{"formula": "monoclinic RuTa2CN2", "sg": "Cm", "xc": "DFT-PBE", "average volume per atom [Å3/atom]": 11.7}
{"formula": "trigonal MoTaN2", "sg": "P3m1", "case": "+1% uniaxial strain along [0001], other dimensions held", "xc": "DFT-r2SCAN", "⟨dNN⟩ [Å]": 2.193, "shortest Mo–X distance (X in the first shell) [Å]": 2.148, "maximum first-shell bond length around molybdenum [Å]": 2.253}
{"formula": "trigonal ordered VS0.25Se1.75", "sg": "P3m1", "xc": "PBE+D3(BJ)", "E_form [eV per atom]": -0.73}
{"formula": "Ga2BP3", "sg": "P3m1", "xc": "DFT-PBEsol", "wavenumber of the lowest-lying optical phonon at the Brillouin zone centre (negative if imaginary) [cm⁻¹]": 74.64}
{"formula": "monoclinic IrTe2", "sg": "C2/m", "case": "+2% biaxial strain in the (001) plane", "xc": "PW91", "DOS within ~0.2 eV of EF [states/eV per atom]": 0.238, "strain-induced change in total energy [meV per atom]": 10.60, "average in-plane stress (σxx + σyy)/2 (tensile > 0) [GPa]": 3.297}
{"formula": "tetragonal ZrZn4Sb2As2", "sg": "P4/mmm", "xc": "DFT-PBE", "average volume per atom [Å3/atom]": 22.9}
{"formula": "orthorhombic Ga8AuSb", "sg": "C222", "xc": "PET-OMat-S (machine-learned potential)", "G_Hill [GPa]": 9.30, "VRH-averaged elastic modulus E [GPa]": 26.31, "Voigt-Reuss-Hill Poisson ratio ν_VRH": 0.415, "aggregate compressional wave velocity VP [km/s]": 3.019, "S-wave velocity of the polycrystalline material [km/s]": 1.152, "Debye temperature derived from elastic moduli [K]": 141.5}
{"formula": "Cd2SSe", "sg": "P4/nmm", "case": "at 1.5 GPa", "xc": "rVV10", "remark": "without LO-TO splitting", "highest phonon wavenumber at q = 0 (without LO–TO splitting) [cm⁻¹]": 250}
{"formula": "W3S5Se", "case": "sheet, +2.25% uniaxial strain along a shortest lattice vector, other dimensions held", "xc": "GLLB-SC", "electron effective mass m* [m0]": 0.29}
{"formula": "Mg2SSe", "sg": "P-4m2", "case": "+2% biaxial strain in the (001) plane", "xc": "DFT-PBEsol", "remark": "without LO-TO splitting", "highest phonon wavenumber at q = 0 (without LO–TO splitting) [cm⁻¹]": 318}
{"formula": "hexagonal ordered HgS0.5Se0.5", "sg": "P63mc", "xc": "PET-MAD-S 1.6 (machine-learned potential)", "single-crystal elastic constant C44 [GPa]": 11.66, "Voigt-Reuss-Hill Poisson ratio ν_VRH": 0.376, "aggregate compressional wave velocity VP [km/s]": 2.982, "S-wave velocity of the polycrystalline material [km/s]": 1.330, "Debye temperature derived from elastic moduli [K]": 147.2}
{"formula": "rhombohedral BiTlS2", "sg": "R-3m", "case": "-1.2% uniaxial strain along [11-20]", "xc": "DFT (LDA)", "strain-induced change in total energy [meV per atom]": 0.673, "longitudinal stress in uniaxial tension (+) or compression (−) [GPa]": -0.705}